Simulation summary

Ca4Ir in Pm-3m, neutral missing Ca atom (12-fold site), simulation box of 40 atoms / HSE12s / density of states within about 0.4 eV of the Fermi level: 0.519 states/eV per atom
Mg3Y3PdCuGa in P-6, Cd replacing Cu, Cd doping level: 25% / LDA / density of states within about 0.4 eV of the Fermi level: 0.720 states/eV per atom
Sc5As3 in P6_3/mcm / HSE06 / density of states within about 0.4 eV of the Fermi level: 0.565 states/eV per atom
LaAu2ZnAl2 in P-3m1 / LDA / density of states within about 0.2 eV of the Fermi level: 0.525 states/eV per atom
K2YO6I in Fm-3m / PBEsol / bulk modulus: 124 GPa
V2NbMoTe8 in Pmm2, neutral H interstitial, 24-atom cell, from the pure elements / r²SCAN+rVV10 / formation energy: -0.4 eV
In6Ga2TeSe7 in Cm / r²SCAN+D4+SOC / hole mass (harmonic mean over directions): 0.256 m_e
Sr2SbBr, (001) film, about 10 Å thick ({100} on the underlying cubic axes), with P for the outermost Sb / HISS / ionization energy: 3.9 eV
MgScZr2, (110)-oriented slab, ~9 Å thick / r2SCAN / work function: 3.6 eV
CaY2Au2CuIn3 in Amm2, (110) surface, 7.1 Å film / r²SCAN+SOC / work function: 3.3 eV
Sc3Ti5N8 in R-3m / PET-MAD-S 1.6 (machine-learned potential) / formation energy: -2.1 eV per atom
Ag2CdSiS2Se2 in Fmm2, P replacing S, 1/8 substitution / r2SCAN / lattice constant a: 7.940 Å / lattice constant b: 8.141 Å / lattice constant c: 11.84 Å / mean distance from the doped site to its nearest neighbour: 2.204 Å / change in volume per atom: -0.087 %
MgZnGeSiO6 in Cc / MACE-MPA-0+D3(BJ) (machine-learned potential) / transverse speed of sound in a polycrystal: 3.228 km/s / elastic Debye temperature: 475.9 K
Rb5KAsBi in P3m1 / HSE06 / volume: 47 Å³ per atom
MgTl2SiSe4 (100) surface in I-42m, 7.9 Å slab / r2SCAN / ionization energy: 6.1 eV
Sc4Zr5 in I4/mmm, Mo substituting for Zr (next to 4 Sc and 8 Zr), 1 in 15 / PBEsol / density of states within about 0.4 eV of the Fermi level: 1.388 states/eV per atom